Computed values

Ru3Te2 in R32; DFT-LDA; near-Fermi-level density of states (DOS, window half-width ≈ 0.2 eV) 1.323 states/eV per atom
ordered HfS1.2Te0.8 in P3m1, ε_biax = +1.5% in the (0001) plane; r2SCAN+D3(BJ); lattice parameter a 3.806 Å; cell length c 31.11 Å; ρ 6.790 g/cm^3; average distance from each atom to its closest neighbor 2.638 Å; smallest first-neighbour distance of hafnium 2.538 Å; longest Hf–neighbour distance in the first coordination sphere 2.578 Å
SrGe3Te4 in Pm; r2SCAN-L; formation energy from the elements -0.49 eV/atom
VFe2Pd6 in Fmmm, -3% [001] uniaxial strain; GGA-PBEsol (remark: doubtful); net spin moment 0.59 Bohr magnetons per atom